Crystal & System & Theory & Average Si–host bond length in the topmost atomic layer [Å] & Bond length averaged over all bonds from a second-atomic-layer Si atom to the host lattice [Å] & Mean Si–host bond distance with Si in the 3rd atomic layer [Å] & Mean host–Si bond length, layer 4 [Å] & Mean Si-host bond distance (Si in the 6th atomic layer) [Å] \\
\hline
bare AlSb(110) & neutral Si atom on Sb's site, 1.61 nm² slab cell & r2SCAN+rVV10 & 2.43 & 2.45 & 2.46 & 2.45 & 2.46 \\
bare InP(110) & neutral Si atom on In's site, 1.47 nm² slab cell & r2SCAN+rVV10 & 2.27 & 2.29 & 2.30 & 2.30 & 2.33 \\